Calculated properties

## bare Cu(111) vs. a-SiO₂ (4.1 OH/nm²), initial uptake of tetraisopropoxohafnium after the inhibitor aniline (100 Pa; a layer with a one-molecule gap in each cell wherever it stays), p_precursor = 10 Pa
transition-state theory on optB88-vdW//r²SCAN+rVV10 (no better than guessing on published processes) results
remark: r2SCAN+rVV10 missed its lab check on sticking probabilities; first steps on ideal surfaces, not a film's selectivity; one patch of a glass that a learned potential made; the slab has a lower form; this approach missed its lab check on selectivity; uptake on Cu(111) is rough
log10 of the uptake rate on Cu(111) over that on SiO2 (150 °C): 0.0